When the reaction Si-H + H2 → Si-H + H2 of one molecule with one Si-H bond in Si46N32C26H28 model of a-SiCN:H at 21 at% H (at one 1.46 Å bond picked as typical, with the attacked Si bonded to 1 H and 3 N, and the leaving H to 1 Si, with the molecule beside it, before it reacts) is calculated with r²SCAN+rVV10 (remark: the glass is a bond-switching model), the Si(attacked)–H(leaving) distance is 1.46 Å, the Si(attacked)–H(attacking, from the molecule) distance is 3.53 Å, the distance between the attacking H of the molecule and the transferred H is 0.75 Å and the distance of the transferred hydrogen atom from the leaving hydrogen atom is 2.53 Å.